WC predicts that Sn2Au3Co3 (R3m, No. 160) has a magnetic moment of 0.48 μB per atom. DFT-PBE predicts that GaAlMn6C2 (P4/mmm, No. 123) has a magnetic moment of 0.81 μB per atom. optB88-vdW gives RuMn3S8 (R-3) a magnetic moment of 0.25 μB per atom. DFT-PBE predicts that SnMnTi (P321, No. 150) has a magnetic moment of 0.00 μB per atom. mBJ predicts that FeCdC2O6 (R-3, No. 148) has a magnetic moment of 0.40 μB per atom. vdW-DF gives FePd3 (Fm-3m, No. 225) a magnetic moment of 1.01 μB per atom. In the lab, FePd3 (Cu3Au type, Pm-3m) shows a saturation moment per atom of 1.1 μB (polycrystal, atomically ordered, extrapolated to 0 K, magnetisation). DFT-PBEsol gives WNiCa2O6 (Fm-3m, No. 225) a magnetic moment of 0.20 μB per atom. DFT-r2SCAN gives DyTh (Pm-3m, No. 221) (remark: not the ground state) a magnetic moment of 2.28 μB per atom. DFT-PBE predicts that Rb2MnSe2 (Ibam) (-1.2% biaxial strain in the (100) plane) has a magnetic moment of 1.00 μB per atom. rev-vdW-DF2 predicts that half-Heusler NiTiSi (cell parameters taken from VNiSi) has a magnetic moment of 0.00 μB per atom. DFT-PBEsol gives Li2MnSiO4 (lithium manganese silicate) (Fmm2, No. 42) (-1% (100) biaxial strain) a magnetic moment of 0.00 μB per atom. DFT-r2SCAN gives Cu2NiCo (Pmm2, No. 25) ([001] axis strained uniaxially by +0.5%) a magnetic moment of 0.58 μB per atom.